Calculated properties

## La3Rh2PdIn3 (P-62m)
r2SCAN results
resistivity–mean free path product along the worst axis: 34.7 ×10⁻¹⁶ Ω m²

## Sc2TiNbN4 (P2/m)
r2SCAN results
resistivity–mean free path product along the worst axis: 12.8 ×10⁻¹⁶ Ω m²

## Sc4Pt2AgGa (R-3m)
r2SCAN results
resistivity–mean free path product along the worst axis: 14.7 ×10⁻¹⁶ Ω m²

## LaAu8Al2 (P-1)
r2SCAN results
resistivity–mean free path product along the worst axis: 21.4 ×10⁻¹⁶ Ω m²

## La6Ag5Sn (Immm)
r2SCAN results
resistivity–mean free path product along the worst axis: 25.4 ×10⁻¹⁶ Ω m²

## Sr6ZnIn5 (Cmmm)
r2SCAN results
resistivity–mean free path product along the worst axis: 25.1 ×10⁻¹⁶ Ω m²

## Sr3Mg7Ag2 (R-3m)
r2SCAN results
resistivity–mean free path product along the worst axis: 19.8 ×10⁻¹⁶ Ω m²

## Y2IrSi3 (P63/mmc)
r2SCAN results
resistivity–mean free path product along the worst axis: 36.2 ×10⁻¹⁶ Ω m²

## Ti4WBi2 (I4/mcm)
r2SCAN results
resistivity–mean free path product along the worst axis: 81.5 ×10⁻¹⁶ Ω m²

## RhPd3 (I4/mmm)
r2SCAN results
resistivity–mean free path product along the worst axis: 10.5 ×10⁻¹⁶ Ω m²
spin polarization of the current: -3 %

## Mg8ZnIn2 (Immm)
r2SCAN results
resistivity–mean free path product along the worst axis: 16.0 ×10⁻¹⁶ Ω m²

## BaSr2Au2 (P21/m)
r2SCAN results
resistivity–mean free path product along the worst axis: 40.0 ×10⁻¹⁶ Ω m²

## Y3Co7Si2 (R-3m)
r2SCAN results
resistivity–mean free path product along the worst axis: 31.7 ×10⁻¹⁶ Ω m²

## CaYbNi4Ge2 (P-6m2)
r2SCAN results
resistivity–mean free path product along the worst axis: 27.8 ×10⁻¹⁶ Ω m²

## Y2MgRh4P3 (P-4m2)
r2SCAN results
resistivity–mean free path product along the worst axis: 24.6 ×10⁻¹⁶ Ω m²

## Pd3Se2 (C2/c)
r2SCAN results
resistivity–mean free path product along the worst axis: 18.4 ×10⁻¹⁶ Ω m²